Simulation summary

When Ba2Mg2SiGe [Pmc21] is calculated with MACE-MPA-0 (machine-learned potential), the isotropic shear modulus μ (Hill approximation) is 17.75 GPa, the polycrystalline Young's modulus (Hill) is 45.53 GPa, the highest Γ-point phonon frequency of the simulation cell is 238.2 cm-1, the mixing enthalpy with respect to Pnma BaMgSi and Pnma BaMgGe is -0.985 meV per atom, the ν (Hill average) is 0.282 and the polycrystalline P-wave velocity is 3.777 km/s.
We ran EAM (force field) on Ag5Cu4 [I4/mmm] and found that its isotropic shear modulus μ (Hill approximation) is 28.99 GPa, its polycrystalline Young's modulus (Hill) is 80.18 GPa, its c11 is 146.8 GPa, its c12 is 81.63 GPa, its c13 is 111.2 GPa and its c33 is 130.0 GPa.
We ran r²SCAN on MgAgInSe3 [Cm] and found that its isotropic shear modulus μ (Hill approximation) is 14.42 GPa, its polycrystalline Young's modulus (Hill) is 39.46 GPa, its ν (Hill average) is 0.368, its polycrystalline P-wave velocity is 3.767 km/s, its isotropic aggregate V_S is 1.719 km/s and its Debye temperature from elastic constants is 191.2 K.
When TeSeO4 [C2221] is calculated with AM05, the isotropic shear modulus μ (Hill approximation) is 16.92 GPa, the polycrystalline Young's modulus (Hill) is 42.06 GPa, the highest Γ-point phonon frequency of the simulation cell is 781.1 cm-1, the ν (Hill average) is 0.243, the polycrystalline P-wave velocity is 3.111 km/s and the isotropic aggregate V_S is 1.813 km/s.
We ran SevenNet-0 (machine-learned potential) on Ti5Pd3 [P4/mmm] (remark: doubtful: it relaxed to a cell whose proportions differ from the given one's by over 8%) and found that its isotropic shear modulus μ (Hill approximation) is 19.55 GPa, its polycrystalline Young's modulus (Hill) is 56.20 GPa, its c11 is 164.8 GPa, its c12 is 145.0 GPa, its c13 is 136.7 GPa and its c33 is 178.1 GPa.
We ran SevenNet-0 (machine-learned potential) on ordered Ba2NBr0.25Cl0.25I0.5 [P2/m] and found that its isotropic shear modulus μ (Hill approximation) is 14.82 GPa, its polycrystalline Young's modulus (Hill) is 39.27 GPa, its highest Γ-point phonon frequency of the simulation cell is 310.1 cm-1, its mixing enthalpy with respect to R-3m Ba4N2BrI and R-3m Ba4N2ClI is 1.758 meV per atom, its ν (Hill average) is 0.325 and its polycrystalline P-wave velocity is 3.342 km/s.
When Ba6Au3SbAs2 [Immm] is calculated with PBE0-1/3, the isotropic shear modulus μ (Hill approximation) is 22.23 GPa, the polycrystalline Young's modulus (Hill) is 55.30 GPa, the highest Γ-point phonon frequency of the simulation cell is 114.4 cm-1, the mixing enthalpy with respect to Fm-3m Ba2AuSb and Fm-3m Ba2AuAs is 0.758 meV per atom, the ν (Hill average) is 0.244 and the polycrystalline P-wave velocity is 3.043 km/s.
When Ba3SiS5 [P-43m] is calculated with SevenNet-0+D3(BJ) (machine-learned potential), the isotropic shear modulus μ (Hill approximation) is 14.61 GPa, the polycrystalline Young's modulus (Hill) is 39.11 GPa, the c11 is 53.58 GPa, the c12 is 33.77 GPa, the c44 is 18.96 GPa and the highest Γ-point phonon frequency of the simulation cell is 449.2 cm-1.